DFT results

Compound	Symmetry	System	Functional	Remark	Heat of solution from its element [eV]
Ni3Si	Pm-3m	dilute P solute	DFT (r2SCAN)	it replaces Si; with a chemical potential of -1.75 eV for the replaced atom	-1.08
L10 platinum manganese	-	dilute P solute	DFT (r2SCAN)	it replaces Mn; with a chemical potential of -1.23 eV for the replaced atom	1.20
alpha-Ta2C	P-3m1	dilute Se solute	DFT (r2SCAN)	it replaces C; with a chemical potential of -2.09 eV for the replaced atom	2.39
B20 manganese monosilicide	P2_13, no. 198	dilute Cu solute	DFT (r2SCAN)	it replaces Mn; with a chemical potential of -0.6 eV for the replaced atom	0.55
zirconium digermanide (ZrGe2)	Cmcm, no. 63	dilute P solute	DFT (r2SCAN)	it replaces Ge; with a chemical potential of -0.13 eV for the replaced atom	-0.24
Ti4GeSi3	P2_1/m, no. 11	dilute Te solute	DFT (r2SCAN)	it replaces Si; with a chemical potential of -0.27 eV for the replaced atom	1.86
η2-CuAl	C2/m, no. 12	dilute Sr solute	DFT (r2SCAN)	it replaces Al; with a chemical potential of -0.26 eV for the replaced atom	1.57
Cu3Sn	P63/mmc	dilute S solute	DFT (r2SCAN)	it replaces Sn; with a chemical potential of 0.0 eV for the replaced atom	0.62
Y5Pd2In4 intermetallic	Pbam, no. 55	dilute P solute	DFT (r2SCAN)	it replaces Pd; with a chemical potential of -1.51 eV for the replaced atom	-1.81
C54 titanium disilicide	Fddd, no. 70	dilute P solute	DFT (r2SCAN)	it replaces Si; with a chemical potential of 0.0 eV for the replaced atom	-0.51
delta-tungsten mononitride	-	dilute Zn solute	DFT (r2SCAN)	it replaces W; with a chemical potential of 0.0 eV for the replaced atom	-0.91
C11b molybdenum disilicide	-	dilute As solute	DFT (r2SCAN)	it replaces Si; with a chemical potential of -0.55 eV for the replaced atom	0.45
ZrSn2	Fddd	dilute Pd solute	DFT (r2SCAN)	it replaces Sn; with a chemical potential of -0.11 eV for the replaced atom	0.37
vanadium boride V2B3	Cmcm, no. 63	dilute Te solute	DFT (r2SCAN)	it replaces V; with a chemical potential of -1.53 eV for the replaced atom	7.18
calcium zinc germanide CaZnGe	P6_3/mmc, no. 194	dilute As solute	DFT (r2SCAN)	it replaces Ge; with a chemical potential of -1.14 eV for the replaced atom	-1.67
rock-salt TaC	Fm-3m	dilute Rh solute	DFT (r2SCAN)	it replaces Ta; with a chemical potential of -1.38 eV for the replaced atom	2.57